reaction Ru(cyclo[CH2CHCHCHCHCH])* → Ru* + cyclo[CH2CHCHCHCHCH]* on Ru(0001) precovered with 9.8 O per nm², 1.02 nm² cell by RPBE//rev-vdW-DF2 (remark: the barrier may be too high, as the path starts above the reactants' lowest state; the layer rearranges into a higher form than its reference, and a lower one may exist; the clean surface's value is doubtful; DFT didn't follow the whole path; it binds differently on the clean surface) → coverage-induced shift of the transition-state energy from its clean-surface value, both relative to the gas phase 2.71 eV
quartz (silica) (P3221, trigonal), B-on-Si substitution neighboring a N-on-O substitution (BSi–NO), charge 0, spin 1, about C1 symmetry, nucleus: O with 2 Si at 1.59 to 1.62 Å, 2.63 Å from the atom with the most spin by HSE06 (remark: the ground state is unsure; HSE06, which gave the structure, may spread the hole too far) → ¹⁷O Fermi contact term -7.19 MHz, b(¹⁷O) in A∥ = a + 2b -2.40 MHz, e²qQ/h for ¹⁷O -5.24 MHz, EFG asymmetry parameter η 0.14, Voronoi spin population of the atom 0.029 electrons, integrated s spin density inside the atomic PAW sphere 0.002 electrons
one adsorbed titanium atom on a dimerized Si(100)-(2×1) surface whose dimer atoms each carry a single hydrogen atom, including any reaction with the surface by rev-vdW-DF2 (remark: the same calculation in r2SCAN+rVV10 missed its lab check; an atom lies within the surface; it reacts with the surface, and a lower structure may well be missing) → energy released on adsorbing a free atom from vacuum (positive if exothermic) 3.32 eV
θ-tantalum nitride (P-6m2, hexagonal), N-vacancy-assisted migration of N-site O, path: the lowest for long-range travel within one plane by r2SCAN (remark: a doubtful electronic state; not checked against measurements) → migration energy 4.03 eV
the gas-phase abstraction Pt(MeCp)(CH3)3 + H → Pt(MeCp)(CH2)(CH3)2 + H2 by transition-state theory with Eckart tunneling on ωB97M-V//ωB97X-D3(BJ) (remark: not checked against measurements) → decadic logarithm of the fraction of reactive collisions in the infinite-pressure limit at 100 °C -6.4, decadic logarithm of the fraction of reactive collisions in the infinite-pressure limit at 200 °C -5.7, decadic logarithm of the fraction of reactive collisions in the infinite-pressure limit at 300 °C -5.2, decadic logarithm of the fraction of reactive collisions in the infinite-pressure limit at 400 °C -4.8
the gas-phase dissociative electron attachment e⁻ + SiMe(NH2)3 → Si(NH2)3 + CH3⁻ by PBE0-D3(BJ)//ωB97X-D3(BJ) (remark: not checked against measurements) → E_th (thermochemical, 0 K) 3.92 eV
interstitial Mo in amorphous Si4O5N2, charge +2, mean over cells' lowest sites by r2SCAN (remark: a learned potential made the glass) → Bader charge of Mo 1.38 e, M_tot 4 Bohr magnetons
rutile TiO2 codoped with 1 Al_Ti and 1 Ta_Ti per 8 f.u., lowest arrangement found, (101) film clamped to the lattice of RuO2, space group P1, the ideal rutile cell's axes, single domain at 0 K and fixed strain by r2SCAN+rVV10 with PBEsol's Born charges and ε∞ (remark: this method missed its lab check; for one orientation of the dopants; undoped rutile TiO2 comes out much too soft) → directionally averaged static relative permittivity ε_r 101, static relative permittivity along the film normal 105, static dielectric constant ε_0 in the a direction 121, static permittivity in the b direction 97.2, static dielectric tensor component ε_cc 85.0